DFT results

Compound & Space group & System & Method & Remark & Result \\
\hline
anatase (TiO$_{2}$) & - & uniaxial strain ε = -1.5% along [100] & r²SCAN & doubtful: two programs disagree under PBEsol & reflectance at 589 nm 20.13 %; extinction coefficient at 193 nm 1.046 \\
Au$_{4}$Ge (gold germanide) & I4/m & - & GGA-PBEsol & - & elastic constant C33 162.3 GPa; elastic constant C44 29.74 GPa; Poisson's ratio (Hill average) 0.430; longitudinal speed of sound in a polycrystal 3.258 km/s; transverse speed of sound in a polycrystal 1.140 km/s; elastic Debye temperature 149.6 K \\